{"compound": "CsCeThTe6", "space_group": "Amm2", "method": "r²SCAN+rVV10", "minimum Te–Te interatomic distance [Å]": 2.93, "NN Th–Te separation [Å]": 3.16, "NN Ce–Te separation [Å]": 3.18, "NN Cs–Te separation [Å]": 3.89}
{"compound": "Hg2 In1 Rb1 S4", "space_group": "I222", "method": "r²SCAN+rVV10", "NN Hg–S separation [Å]": 2.36, "NN In–S separation [Å]": 2.48, "NN Rb–S separation [Å]": 3.44}
{"compound": "Fe3 Mn1 Zr4", "space_group": "P4/mmm", "method": "r²SCAN", "imaginary part of the interband dielectric function at 0.5 eV": 54, "imaginary part of the interband dielectric function at 0.75 eV": 26, "imaginary part of the interband dielectric function at 1 eV": 22, "imaginary part of the interband dielectric function at 1.25 eV": 21, "imaginary part of the interband dielectric function at 1.5 eV": 19, "imaginary part of the interband dielectric function at 2 eV": 15}
{"compound": "N6 Nb1 Np3 U2", "space_group": "C2/m", "method": "r²SCAN", "total magnetic moment per atom [μB per atom]": 0.73}
{"compound": "Al4 Cr1 Zr1", "space_group": "Pmma", "method": "r²SCAN", "atomic volume [Å3/atom]": 16.8}
{"compound": "Ag7 Co1 F12", "space_group": "P-1", "method": "r²SCAN+U", "total magnetic moment per atom [μB per atom]": 0.10}
{"compound": "Br7 Po1 Sb3", "space_group": "Cm", "method": "r²SCAN+rVV10", "computed bandgap [eV]": 1.69}
{"compound": "HfMnRu2", "space_group": "P4/mmm", "method": "r²SCAN", "density of states at the Fermi level with spin-orbit coupling [per eV per atom]": 0.45, "E_coh (SOC) [eV/atom]": 5.84}
{"compound": "Mo5 W4 Zr1", "space_group": "P4/mmm", "method": "r²SCAN", "average Bader volume of Zr [Å³]": 14.2, "average Bader volume of W [Å³]": 16.7, "average Bader volume of Mo [Å³]": 16.3}
{"compound": "MgO (magnesium oxide)", "space_group": "Ibam", "method": "r²SCAN", "hull distance [meV/atom]": 91, "cohesive energy (E_coh) [eV/atom]": 5.16, "crystal density [g/cm3]": 2.96, "measured": "MgO (Fm-3m): cohesive energy 1013 kJ/mol (sum over several changes of state); MgO (rock salt, Fm-3m): density 3.579 g/cm³ (293 K, bulk density)"}
{"compound": "LaSc2Pd4Al", "space_group": "R-3m", "method": "r²SCAN", "n(Pd 4d) per atom summed over filled states": 9.3, "palladium 4d band centre (filled states only, Fermi level at zero) [eV]": -3.60, "n(Al 3p) per atom summed over filled states": 2.4, "aluminum 3p band centre (filled states only, Fermi level at zero) [eV]": -3.39}
{"compound": "Ca2 Ge4 Nb3", "space_group": "P2₁/c", "method": "r²SCAN", "n(Nb 4d) per atom summed over filled states": 4.4, "niobium 4d band centre (filled states only, Fermi level at zero) [eV]": -2.01, "n(Ge 4s) per atom summed over filled states": 1.4, "germanium 4s band centre (filled states only, Fermi level at zero) [eV]": -8.82, "n(Ge 4p) per atom summed over filled states": 3.2, "germanium 4p band centre (filled states only, Fermi level at zero) [eV]": -2.74}
{"compound": "Br2 O11 Te6", "space_group": "Cmcm", "method": "r²SCAN+rVV10", "computed SOC-corrected minimum direct gap [eV]": 2.95}
{"compound": "S3 Zr2", "space_group": "R-3", "method": "r²SCAN", "reflectance dip wavelength [nm]": 540, "reflectivity at the bottom of the spectral dip [%]": 15}
{"compound": "C2 Co1 Nd1", "space_group": "Cc", "method": "r²SCAN", "density of states at the Fermi level [per eV per atom]": 0.16}
{"compound": "In2 Mg2 Pt3", "space_group": "R-3m", "method": "r²SCAN", "n(Pt 5d) per atom summed over filled states": 9.2, "platinum 5d band centre (filled states only, Fermi level at zero) [eV]": -3.32, "n(In 5s) per atom summed over filled states": 1.2, "indium 5s band centre (filled states only, Fermi level at zero) [eV]": -6.37, "n(In 5p) per atom summed over filled states": 2.4, "indium 5p band centre (filled states only, Fermi level at zero) [eV]": -3.78}
{"compound": "LaZnAsN", "space_group": "R3m", "method": "r²SCAN", "free-carrier plasma frequency [eV]": 3.26, "Fermi velocity vF (rms) [×10⁵ m/s]": 3.26, "ρ0 × λ [×10⁻¹⁶ Ω m²]": 17.2, "min. plasma freq. [eV]": 2.59, "largest principal plasma frequency [eV]": 3.55, "resistivity–mean free path product along the best axis [×10⁻¹⁶ Ω m²]": 15.7}
{"compound": "Sc10In3Sb3", "space_group": "P-62m", "method": "r²SCAN", "density of states at the Fermi level with spin-orbit coupling [per eV per atom]": 0.51}
{"compound": "Ni1 Rh1 Si2 Y1", "space_group": "I-4m2", "method": "r²SCAN", "free-carrier plasma frequency [eV]": 3.67, "Fermi velocity vF (rms) [×10⁵ m/s]": 4.33, "ρ0 × λ [×10⁻¹⁶ Ω m²]": 18.3, "min. plasma freq. [eV]": 2.94, "largest principal plasma frequency [eV]": 4.81, "resistivity–mean free path product along the best axis [×10⁻¹⁶ Ω m²]": 12.2}
{"compound": "Co1 Fe6 Rh5", "space_group": "Immm", "method": "r²SCAN", "resistivity × MFP, worst axis [×10⁻¹⁶ Ω m²]": 12.0, "charge-current spin polarization Pj [%]": 53}
{"compound": "Ba1 Mn2 O14 P4", "space_group": "P-1", "method": "r²SCAN+U", "stiffness coefficient c44 [GPa]": 34.4, "stiffness coefficient c55 [GPa]": 29.9, "stiffness coefficient c66 [GPa]": 56.4, "stiffness coefficient c14 [GPa]": -2.1, "stiffness coefficient c15 [GPa]": 5.1, "stiffness coefficient c16 [GPa]": -9.0}
{"compound": "Ir1 Se5 Y6", "space_group": "C2/m", "method": "r²SCAN", "rigidity modulus [GPa]": 41.4, "Young's modulus E [GPa]": 102, "Poisson's ratio (μ)": 0.24, "crystal density [g/cm3]": 6.27, "bulk modulus [GPa]": 64.4, "A^U": 0.29}
{"compound": "Ga1 Pt2 V1", "space_group": "P4/mmm", "method": "r²SCAN", "atomic volume [Å3/atom]": 14.6}
{"compound": "Au1 Gd2 Rh1", "space_group": "Amm2", "method": "r²SCAN", "resistivity × MFP, worst axis [×10⁻¹⁶ Ω m²]": 21.2, "charge-current spin polarization Pj [%]": -5}
{"compound": "TaC₂H₆SeCl₅", "space_group": "Cmc2₁", "method": "r²SCAN+rVV10", "n(Ta 5d) per atom summed over filled states": 3.3, "n(C 2p) per atom summed over filled states": 3.4, "centre of gravity of the occupied C 2p states with respect to the top of the valence band [eV]": -4.18, "n(H 1s) per atom summed over filled states": 0.7, "centre of gravity of the occupied H 1s states with respect to the top of the valence band [eV]": -5.66, "n(Se 4p) per atom summed over filled states": 3.9}
{"compound": "C₂H₂O₄·2H₂O", "space_group": "P2₁/c", "method": "r²SCAN+rVV10", "NN H–O separation [Å]": 0.97, "NN C–O separation [Å]": 1.22}
{"compound": "Ba3 Cu1 O9 Ru2", "space_group": "P2₁/m", "method": "r²SCAN", "n(Ba 5p) per atom summed over filled states": 5.9, "centre of gravity of the occupied Ba 5p states with respect to the top of the valence band [eV]": -11.21, "n(Cu 3d) per atom summed over filled states": 9.2, "centre of gravity of the occupied Cu 3d states with respect to the top of the valence band [eV]": -2.20, "n(Ru 4d) per atom summed over filled states": 5.7, "centre of gravity of the occupied Ru 4d states with respect to the top of the valence band [eV]": -4.13}
{"compound": "Au2 Er7 Te2", "space_group": "C2/m", "method": "r²SCAN", "n(Er 5d) per atom summed over filled states": 2.1, "erbium 5d band centre (filled states only, Fermi level at zero) [eV]": -2.11, "n(Au 5d) per atom summed over filled states": 9.4, "gold 5d band centre (filled states only, Fermi level at zero) [eV]": -5.41, "n(Te 5s) per atom summed over filled states": 1.6, "tellurium 5s band centre (filled states only, Fermi level at zero) [eV]": -12.61}
{"compound": "C6H3I3", "space_group": "P212121", "method": "r²SCAN+rVV10", "hull distance [meV/atom]": 263, "cohesive energy (E_coh) [eV/atom]": 4.62, "crystal density [g/cm3]": 3.45, "formation energy with SOC [eV/atom]": 0.187}
{"compound": "Co1 Ir1 Ni2 Rh1", "space_group": "P2₁/m", "method": "r²SCAN", "magnitude of ms(Co) with SOC [Bohr magnetons]": 2.12, "magnitude of ms(Ni) with SOC [Bohr magnetons]": 0.83, "magnitude of ms(Rh) with SOC [Bohr magnetons]": 0.58, "magnitude of ms(Ir) with SOC [Bohr magnetons]": 0.49, "net spin magnetisation including spin-orbit coupling [μB per formula unit]": 4.59}
{"compound": "SrTiF5", "space_group": "C2/c", "method": "r²SCAN+U", "hull distance [meV/atom]": 31, "crystal density [g/cm3]": 4.12}
{"compound": "Ba1 Cu1 Pu1 Te4", "space_group": "P2₁/m", "method": "r²SCAN+rVV10", "n(Ba 5p) per atom summed over filled states": 6.0, "barium 5p band centre (filled states only, Fermi level at zero) [eV]": -13.37, "n(Cu 3d) per atom summed over filled states": 9.8, "copper 3d band centre (filled states only, Fermi level at zero) [eV]": -2.59, "n(Pu 6d) per atom summed over filled states": 2.3, "n(Pu 5f) per atom summed over filled states": 5.3}